First-principles data

We ran rev-vdW-DF2//r2SCAN+rVV10 on the reaction N(g) → N(surface) on initially bare Mo(110), after adsorbing 10.7 N per nm² (0.84 nm² cell) (remark: r2SCAN+rVV10 missed its lab check; a rebuilt layer, which a real surface needn't reach) and found that its mean reaction energy (from zero up to this coverage) is -6.68 eV.

We ran ωB97M-V//r2SCAN+rVV10 on the ligand transfer F* + Al(CH3)3 → CH3* + AlF(CH3)2, which hands CH3 to a top Sr atom (originally bonded to 7 F) on SrF<sub>2</sub> surface with (111) orientation (1.29 nm² cell) (remark: not checked against measurements) and found that its adsorption energy before reaction (negative if bound) is -1.73 eV.

We ran RPBE on W substituting for Rh at the Σ3 (112)[1-10] symmetric tilt grain boundary in RhAl with the CsCl structure (one solute atom per 0.87 nm²) (remark: not checked against measurements) and found that its Rice-Wang change in the work of separation per solute atom (negative if embrittling) (solute at its most stable site on either fracture surface) is 0.82 eV.

We ran GGA-PBEsol on monoclinic (P21/c) Hf0.5Zr0.5O2 with Pb on 9.38% of the cation sites and compensating vacancies on 4.69% of the O sites (stress-free, one quasi-random Zr15Hf14Pb3O61 cell) and found that its mean static permittivity (at fixed strain) is 22.1, its lowest principal static permittivity (at fixed strain) is 19.5, its middle principal static permittivity (at fixed strain) is 22.3 and its highest principal static permittivity (at fixed strain) is 24.4.

When an O atom (bonded to 2 In and 2 Ga at 1.91 to 2.39 Å) in amorphous In-Ga-Zn oxide (In:Ga:Zn = 4:1:1) (defect-free, quenched sample 1) is calculated with HSE06 on r2SCAN geometries (remark: such values missed their lab check; a learned potential made the glass), the quadrupole coupling C_Q of ¹⁷O is 4.56 MHz.

We ran HSE06 hybrid DFT on B on Si's site in Si2N2O (Cmc21) (charge +1, spin 1, about C1 symmetry, nucleus: N with 1 B at 1.65 Å and 2 Si at 1.80 to 1.82 Å, 2.66 Å from the atom with the most spin) and found that its net p spin on the atom (in its PAW sphere) is 0.507 electrons.

When tricarbonyl(trimethylenemethane)ruthenium adsorbed on a full inhibitor layer of 1,3-dimethylimidazol-2-ylidene (bound by IMe + H* → C5H9N2*; 0.7 per nm²) on methyl-terminated amorphous SiO<sub>2</sub> with residual OH (2.8 Si-CH<sub>3</sub> and 1.4 OH per nm²), a model of SiOCH (1.45 nm² cell) is calculated with HSE06-D3(BJ)//r2SCAN+rVV10 (remark: not checked against measurements; one patch of a glass that a learned potential made; the slab may have a lower form), the molecular adsorption energy (negative if bound) is -0.58 eV.

We ran HSE06 ΔSCF on r2SCAN+rVV10 geometries on an Al atom (in C2H6Al; bonded to 2 C, and to 2 O of the surface) of reacted AlMe3 (split into C2H6Al (on O) and CH3 (on Ga)) on InGaZnO<sub>4</sub> (amorphous, 6.9 surface OH per nm²) (coverage 0.86 per nm²) (remark: not checked against measurements; one small patch, and a learned potential made the glass; the surface is metastable, as it has a lower form; other products may be lower) and found that its core-level Al 2p3/2 binding-energy shift (relative to Al bonded to 3 C in gaseous AlMe3) is -1.48 eV.

When an unsupported (101) nanosheet comprising 8 cationic layers of orthorhombic Pca21-Hf<sub>0.5</sub>Zr<sub>0.5</sub>O<sub>2</sub> (polar axis c, Hf and Zr in alternate planes, with 3 H2O taken up on each face per 37 Å² cell) is calculated with r2SCAN+rVV10 (remark: not checked against measurements; it may have no barrier to the lower form; only metastable), the polar displacement in the film's middle as a share of the bulk's (along the bulk's direction) is 63 %, the polar displacement of the cations relative to the anions in the film's middle (in-plane magnitude) is 0.184 Å and the polar displacement of the cations relative to the anions in the film's middle (toward the positive face) is 0.071 Å.

We ran PBE0-D3(BJ) on the gas-phase reaction AlMe2(OMe) → AlMe(OMe) + Me (remark: not checked against measurements) and found that its bond dissociation enthalpy at 298 K is 332.0 kJ/mol and its reaction entropy at 298 K and 1 bar is 149 J/(mol K).

We ran rev-vdW-DF2 on an ordered monolayer of the phosphonic acid C4H11O3P (R-PO(OH)2 → RPO3H* + H*, R = butyl, H* on a surface anion) on bare monoclinic HfO2(-111) (4.58 molecules per nm², 2 per cell) (remark: this kind of calculation missed its lab check; such tilts were far too large; a proton has passed between the heads, so the equation gives their average form) and found that its mean tilt of the tails from the surface normal is 17.5 degrees.

We ran r2SCAN meta-GGA on the Σ13 (320)[001] symmetric tilt grain boundary in rock-salt MgO (remark: not checked against measurements) and found that its grain boundary energy is 1.803 J/m² and its excess volume per area is 0.51 Å.

When the gas-phase DEA reaction TaCl<sub>5</sub> + e⁻ → TaCl<sub>4</sub>⁻ + Cl is calculated with ωB97M-V//ωB97X-D3(BJ) (remark: not checked against measurements; a ground state's spin is unsure), the thermochemical threshold energy at 0 K is 1.59 eV.

When the gas-phase dissociative electron attachment e⁻ + InCl2(dmae) → InCl2 + dmae⁻ (dmae: 2-dimethylaminoethoxo) is calculated with ωB97M-V//ωB97X-D3(BJ) (remark: not checked against measurements), the thermochemical threshold energy at 0 K is 2.29 eV.

We ran r2SCAN+rVV10 on an unsupported (001) nanosheet comprising 6 cationic layers of orthorhombic Pca21-ZrO<sub>2</sub> (polar axis c, with 2 × (O replaced by 2 F) on each face per 27 Å² cell, faces named by its polarization as cut) (remark: not checked against measurements; the film left that phase as it relaxed, and what it became depends on the search; the k-mesh can miss a band edge) and found that its ionisation energy (polarization's positive face) is 7.91 eV, its ionisation energy (polarization's negative face) is 7.91 eV, its electron affinity (polarization's positive face) is 3.46 eV, its electron affinity (polarization's negative face) is 3.46 eV and its calculated band gap (counting any surface states) is 4.46 eV.

When the reaction HN(CH3)2* → CH3NHCH2* + H* on Al/Co-terminated CoAl(110) is calculated with optB88-vdW//rev-vdW-DF2 (remark: the same calculation in rev-vdW-DF2 missed its lab check), the activation barrier from the adsorbed reactant is 0.76 eV and the energy of the transition state relative to the gas-phase reactant is -0.34 eV.

When a ruthenium dopant on a niobium site in B-Nb<sub>2</sub>O<sub>5</sub> is calculated with r2SCAN with HSE06 band edges (remark: a further charge may be stable), the highest stable charge is 3 e and the lowest stable charge is -3 e.

When the gas-phase addition reaction of CrO<sub>2</sub>Cl<sub>2</sub> with HCl giving CrO(OH)Cl<sub>3</sub> is calculated with PW6B95-D3(BJ)//ωB97X-D3(BJ) (remark: not checked against measurements), the reaction enthalpy at 298 K is 80.5 kJ/mol.

We ran r2SCAN+rVV10 on SiMe3(OMe) adsorbed on bare RuO2(110) (coverage 0.85 per nm², intact) (remark: this method missed its lab check; the slab's magnetism is unchecked; the slab's magnetism is probably much exaggerated; at best metastable, as a reacted form is lower in r2SCAN+rVV10) and found that its adsorption energy (negative if bound) is -2.03 eV.

When Ag on Si's site in 4H-SiC (P63mc) (on the hexagonal site of Si, net spin 2 μB at charge +1 and 3 μB at charge 0) is calculated with r2SCAN meta-GGA (remark: this method missed its lab check), the transition level above valence band (+1/0) is 0.12 eV and the transition level below conduction band (+1/0) is 2.49 eV.

We ran LAK + Boltzmann transport with a constant mean free path on face-centered cubic Au (r2SCAN structure) (remark: not checked against measurements) and found that its transverse orbital magnetoresistance Δρ/ρ (averaged over three axes, with field times mean free path at 100 T nm) is 0.042 %, its transverse orbital magnetoresistance Δρ/ρ (averaged over three axes, with field times mean free path at 1000 T nm) is 2.3 %, its longitudinal orbital magnetoresistance Δρ/ρ (averaged over three axes, with field times mean free path at 100 T nm) is 0.082 % and its longitudinal orbital magnetoresistance Δρ/ρ (averaged over three axes, with field times mean free path at 1000 T nm) is 4.4 %.

We ran r2SCAN-D4//ωB97X-D3(BJ) (ωB97X-V for some structures) on the exit-channel complex of the gas-phase WOF<sub>4</sub> + Al(CH<sub>3</sub>)<sub>3</sub> → WO(CH<sub>3</sub>)F<sub>3</sub> + Al(CH<sub>3</sub>)<sub>2</sub>F ligand exchange (singlet) (remark: not checked against measurements) and found that its enthalpy at 298 K relative to the separated reactants is -178.9 kJ/mol.

We ran r2SCAN+rVV10 on Mn_3 cluster on the clean AlN(10-10) surface (lowest form found, unreacted with the surface) (remark: this method missed its lab check; the flat form isn't level) and found that its binding energy per atom against isolated adatoms (positive if bound) is 0.18 eV and its binding energy per atom against free atoms (positive if bound) is 2.45 eV.

We ran r2SCAN+rVV10 on Re lattice-matched in-plane to an Ta(110) substrate and found that its lower principal misfit strain (positive if stretched) (against its own hcp (0001)) is -2.2 %, its higher principal misfit strain (positive if stretched) (against its own hcp (0001)) is 19.7 % and its biaxial misfit strain (positive if stretched) (against bcc (110) at the same volume per atom) is 7.0 %.